At the r²SCAN level, a two-dimensional structure of Mo1 Re2 S6 shows a work function of 4.19 eV.

At the PBEsol level, a two-dimensional structure of chromium disulfide (remark: not the ground state) shows a work function of 5.71 eV.

According to PBEsol, a two-dimensional structure of Nb1 Se4 Sn1 (strained +3% along both in-plane axes) has a work function of 5.55 eV.

At the r²SCAN level, a two-dimensional structure of Re1 S3 Se1 W1 (uniaxial strain εxx = +1%, x ∥ shortest lattice vector) (remark: doubtful) shows a work function of 4.18 eV.

According to r²SCAN, a two-dimensional structure of Nb1 Te4 W1 (uniaxial strain of +0.5% in the sheet plane, transverse to the shortest primitive vector) has a work function of 5.07 eV.

According to PBEsol, a two-dimensional structure of nickelous oxide has a work function of 4.96 eV.

According to HSE06, a two-dimensional structure of S1 Se1 Ti1 (uniaxial strain of +2% in the sheet plane, transverse to the shortest primitive vector) has a work function of 5.35 eV.

At the MVS level, a sheet of TaWS2Se2 (remark: doubtful) shows a work function of 6.00 eV.

According to HISS, a two-dimensional structure of S3 Sn1 Te1 Ti1 (remark: doubtful: this k-mesh is coarse for a metal) has a work function of 5.83 eV.

According to BLYP, a sheet of TiOCl has a work function of 4.99 eV.

At the HSEsol level, a sheet of HfZrS2Te2 shows a work function of 5.08 eV.

At the r²SCAN level, a two-dimensional structure of Nb1 Se1 Te1 (remark: doubtful) shows a work function of 5.18 eV.

At the optB88-vdW level, a two-dimensional structure of S1 Se1 Ta1 (in the MoSSe lattice) (remark: doubtful) shows a work function of 5.88 eV.

According to LDA, a two-dimensional structure of niobium(IV) oxide has a work function of 5.84 eV.

According to PBEsol, a two-dimensional structure of Mo1 S2 Se2 Ta1 (remark: doubtful) has a work function of 5.84 eV.

According to LDA, a two-dimensional structure of Se1 Sn1 Te1 has a work function of 5.48 eV.

At the PBEsol level, a sheet of GeInGaTe4 (remark: doubtful) shows a work function of 5.11 eV.

At the r²SCAN level, a sheet of WMo2ReS8 (+2% uniaxial strain along a shortest lattice vector) shows a work function of 4.28 eV.

At the HSE06 level, a two-dimensional structure of Ge2 S3 Te1 (strained -1.6% along both in-plane axes) shows a work function of 5.10 eV.

At the PBEsol level, a sheet of ZrSiTe (+1% uniaxial strain along a shortest lattice vector) shows a work function of 4.78 eV.

According to PBEsol, a sheet of VCl3 has a work function of 5.68 eV.

At the PBEsol level, a two-dimensional structure of chromium ditelluride shows a work function of 5.07 eV.

According to rMS-RPBEl, a two-dimensional structure of Se1 Sn2 Te1 (in the Ge2SeTe lattice) (remark: doubtful) has a work function of 3.42 eV.

According to LDA, a two-dimensional structure of Co1 Fe1 I1 P1 (strained +2% along both in-plane axes) (remark: doubtful) has a work function of 3.30 eV.